monoclinic SrCu2(SeO3)2Cl2 (101) in P21, CuCl-terminated, with SeO beneath / r²SCAN / surface relaxation Δz of the outer Cu atoms (relative to the slab center, outward positive) -0.76 Å / surface relaxation Δz of the outer Cl atoms (relative to the slab center, outward positive) -0.11 Å
rhombohedral Sr6CaZr(BO3)6 (3-2-12) in R-3, O-terminated, with O beneath, from the bulk band edges / r²SCAN / EA 1.32 eV
tetragonal hafnium orthosilicate (HfSiO4) in I41/amd, N_{O}–H_{i} pair / HSE (remark: N_O–H_i(+6) may not be converged; the host may rearrange around N_O–H_i(+6)) / transition level ε(6+/2+) measured from the VBM 0.61 eV / transition level ε(6+/2+) measured down from the CBM 6.63 eV
monoclinic chromium diphosphide (CrP2) in C2/m, (001)-oriented surface, P-terminated, with Cr beneath / r²SCAN / mean tensile surface stress (τ_11 + τ_22)/2 2.3 N/m
Sc2Fe3Si in P63/mmc, neutral Sc vacancy, Sc-rich / r²SCAN / defect formation energy 3.51 eV
zinc(II) oxide (ZnO), Va_{O}, in the growth that favours it most / r²SCAN with HSE06 band edges (remark: further charges may be stable) / formation energy ΔE_f with the Fermi level at the center of the bandgap 0.30 eV
hexagonal calcium zinc oxysulfide (CaZnOS) in P63mc, H_{i} / HSE / transition level ε(+/-) measured from the VBM 2.86 eV / transition level ε(+/-) measured down from the CBM 1.18 eV
monoclinic Hg2Ge2AsP3 in C2, C_{P}, site 2b at 0 0.27 0.5, in the growth that favours it most / r²SCAN with HSE06 band edges / formation energy ΔE_f with the Fermi level at the center of the bandgap 2.65 eV